DFT results

compound	space group	lab value	functional	result
GaBi3O6	No. 14	-	DFT (r2SCAN)	mean Bader basin volume (Bi) 17.6 Å³; mean Bader basin volume (Ga) 7.3 Å³; mean Bader basin volume (O) 13.1 Å³
perovskite strontium cerate	-	density = 5.81 g/cm³ (orthorhombic perovskite, 298 K, theoretical density from lattice parameters, X-ray diffraction)	DFT (r2SCAN)	energy above hull 21 meV/atom; cohesive energy 6.29 eV/atom; density 5.74 g/cm³
AlCu	No. 187	-	DFT (r2SCAN)	electrons per atom (filled shells, Cu 3d) 9.7; band centre from the Fermi level (filled shells, Cu 3d) -4.13 eV; electrons per atom (filled shells, Al 3p) 2.5; band centre from the Fermi level (filled shells, Al 3p) -4.77 eV
Sr3FeTc2O9	P-3m1	-	hybrid DFT (HSE06)	calculated band gap 0.00 eV
Sn2AgPdBa	No. 119	-	DFT (r2SCAN)	electrons per atom (filled shells, Ba 5p) 6.0; band centre from the Fermi level (filled shells, Ba 5p) -13.56 eV; electrons per atom (filled shells, Pd 4d) 9.4; band centre from the Fermi level (filled shells, Pd 4d) -2.78 eV; electrons per atom (filled shells, Ag 4d) 9.8; band centre from the Fermi level (filled shells, Ag 4d) -5.15 eV
Ag5IrCa6	No. 65	-	DFT (r2SCAN)	shear modulus 17.1 GPa; Young's modulus 45.5 GPa; Poisson ratio 0.33; density 5.63 g/cm³; hydrostatic bulk modulus 45.1 GPa; universal anisotropy index 1.1
CoNbB2	No. 62	-	DFT (r2SCAN)	largest spin moment within a sphere 1.12 μB; mean spin splitting in the top 1 eV of filled states 0.050 eV; mean spin splitting in the bottom 1 eV of empty states 0.057 eV
RhMoSi	No. 62	-	DFT (r2SCAN)	states at the Fermi level 0.25 per eV per atom
PuNaRb2Br6	No. 14	-	r2SCAN+U	nearest neighbours (Pu–Br) 2.88 Å; nearest neighbours (Na–Br) 2.92 Å; nearest neighbours (Rb–Br) 3.47 Å
Y8Si3SeS4	No. 166	-	DFT (r2SCAN)	unscreened plasma energy of free electrons 3.67 eV; lowest plasmon 16.74 eV; sunlight absorbed by an opaque piece 61 %; daylight through a 10 nm film 46 %; width of hyperbolic range 0.00 eV; mean interband ε2 from 800 to 2500 nm 6.1
Au2Cu4La3	No. 12	-	DFT (r2SCAN)	resistivity times mean free path along worst axis 18.9 ×10⁻¹⁶ Ω m²
Sc2InAl	Cmmm	-	DFT (r2SCAN)	permittivity at 633 nm (ε1) 1.9; permittivity at 633 nm (ε2) 17